Computed values

| crystal | symmetry | method | surface energy [J/m²] |
|---|---|---|---|
| orthorhombic InO3Y(110) surface | - | DFT (r2SCAN) | 1.51 |
| Fe2GaO12V3(01-1) surface | #2 | r²SCAN+U | 0.47 |
| Be23PbTe32Zn8(110) surface | #111 | DFT (r2SCAN) | 0.31 |
| Fe13Ir3(100) surface | #123 | DFT (r2SCAN) | 2.68 |